Computed values

vdW-DF3-opt2 predicts that B2 potassium iodide has a calculated band gap of 3.30 eV. In experiments on KI (Fm-3m), the band gap is 6.3 eV (direct). LDA gives yavapaiite-type BaGeO₈P₂ (C2/m) a net magnetic moment of 0.00 μB per atom. r2SCAN+rVV10 predicts that B2 table salt (Pm3̄m) has a density of 2.39 g/cm³ and a cohesive energy of 3.22 eV/atom. In the lab, NaCl (Fm-3m) shows a cohesive energy of 3.3 eV per atom (single crystal, 0 K, Born-Haber cycle). In the lab, NaCl (face-centred cubic, Fm-3m) shows a density of 2.16 g/cm³. r2SCAN gives AsBeMg₂N (P4/mmm) a density of 3.73 g/cm³ and a states at Fermi level of 0.01 per eV per atom.